Computed values

At the r2SCAN + transition-state theory level, amorphous Ga₂O₃ containing an H_i defect (N = 180 atoms, sample 6) (remark: a learned potential made the glass; not checked against measurements) shows a H/D isotope effect on diffusivity (D_H/D_D) at 100 °C of 1.5, a H/D isotope effect on diffusivity (D_H/D_D) at 200 °C of 1.5, a H/D isotope effect on diffusivity (D_H/D_D) at 300 °C of 1.6 and a H/D isotope effect on diffusivity (D_H/D_D) at 400 °C of 1.6.